MoF adsorbed on Si-terminated Mo3Si(110) precovered with 5.9 F per nm², 1.35 nm² cell / r2SCAN+rVV10//rev-vdW-DF2 (remark: the same calculation in rev-vdW-DF2 missed its lab check on clean surfaces; the layer rearranges into a higher form than its reference, and a lower one may exist) / formation energy (against Mo(s), HF(g) and H2(g)) 0.17 eV / change in adsorption energy from the clean surface (positive if weaker) 0.65 eV
O vacancy close to the Al0.25Ga0.75N(0001)/Al2O3 interface, 3.1 Å into amorphous Al2O3 from interface 1 (Ga face, (0001), of Al0.25Ga0.75N), site bonded to 3 Al, E_F at the Al0.25Ga0.75N VBM, relative to O2 molecules / DFT (r2SCAN) (remark: one site in one model; not converged with the cell's size; a lower structure may be missing; not checked against measurements) / formation energy (charge +2) 1.80 eV